{"formula": "RbNdTe2", "sg": "R-3m", "xc": "r²SCAN and r²SCAN+rVV10", "ε∞": 5.95, "ionic part of the relative permittivity": 6.52, "refractive index n": 2.44, "birefringence": 0.399, "below-bandgap Fresnel reflectance": 0.175, "electronic polarizability [Å³ per formula unit]": 23.1}
{"formula": "MoYbO4Cl", "sg": "P-1", "xc": "r²SCAN and HSE06", "ε∞": 3.44, "ionic part of the relative permittivity": 5.41, "refractive index n": 1.85, "birefringence": 0.071, "below-bandgap Fresnel reflectance": 0.089, "electronic polarizability [Å³ per formula unit]": 12.7}
{"formula": "Ba5Te4Se", "sg": "Immm", "xc": "HSE06", "ε∞": 5.15, "refractive index n": 2.27, "birefringence": 0.003, "below-bandgap Fresnel reflectance": 0.151, "electronic polarizability [Å³ per formula unit]": 57.8}
{"formula": "CoZn2O4", "sg": "P4_122", "xc": "HSE06", "ε∞": 5.90, "refractive index n": 2.43, "birefringence": 0.065, "below-bandgap Fresnel reflectance": 0.174, "electronic polarizability [Å³ per formula unit]": 10.4}
{"formula": "rubidium metaarsenite (RbAsO2)", "sg": "Pbcm", "xc": "r2SCAN", "ε∞": 2.96, "ionic part of the relative permittivity": 3.57, "refractive index n": 1.72, "birefringence": 0.170, "below-bandgap Fresnel reflectance": 0.070, "electronic polarizability [Å³ per formula unit]": 7.51}
{"formula": "Ru2ZrSi", "sg": "Fm-3m", "xc": "r2SCAN", "ε∞": 27.5, "ionic part of the relative permittivity": 29.6, "refractive index n": 5.24, "birefringence": 0.000, "below-bandgap Fresnel reflectance": 0.462, "electronic polarizability [Å³ per formula unit]": 12.6}
{"formula": "AlCdCuTe3", "sg": "Cm", "xc": "r²SCAN and r²SCAN+rVV10", "ε∞": 8.42, "ionic part of the relative permittivity": 2.19, "refractive index n": 2.90, "birefringence": 0.075, "below-bandgap Fresnel reflectance": 0.238, "electronic polarizability [Å³ per formula unit]": 29.9}
{"formula": "dehydrated natrolite (Al2Na2Si3O10)", "sg": "C2", "xc": "r2SCAN", "ε∞": 2.39, "ionic part of the relative permittivity": 5.17, "refractive index n": 1.55, "birefringence": 0.010, "below-bandgap Fresnel reflectance": 0.046, "electronic polarizability [Å³ per formula unit]": 16.1}
{"formula": "Al2Sr3As4", "sg": "C2/c", "xc": "HSE06", "ε∞": 7.88, "refractive index n": 2.81, "birefringence": 0.137, "below-bandgap Fresnel reflectance": 0.225, "electronic polarizability [Å³ per formula unit]": 39.9}
{"formula": "KMgN2H3", "sg": "Pnma", "xc": "r2SCAN", "ε∞": 2.87, "ionic part of the relative permittivity": 5.65, "refractive index n": 1.70, "birefringence": 0.041, "below-bandgap Fresnel reflectance": 0.067, "electronic polarizability [Å³ per formula unit]": 7.73}
{"formula": "AgCs2F4", "sg": "Cmce", "xc": "r²SCAN and HSE06", "ε∞": 2.66, "ionic part of the relative permittivity": 4.38, "refractive index n": 1.63, "birefringence": 0.025, "below-bandgap Fresnel reflectance": 0.057, "electronic polarizability [Å³ per formula unit]": 12.6}
{"formula": "La3Cu3Sb4", "sg": "I-43d", "xc": "r2SCAN", "ε∞": 21.7, "ionic part of the relative permittivity": 5.75, "refractive index n": 4.66, "birefringence": 0.000, "below-bandgap Fresnel reflectance": 0.418, "electronic polarizability [Å³ per formula unit]": 50.4}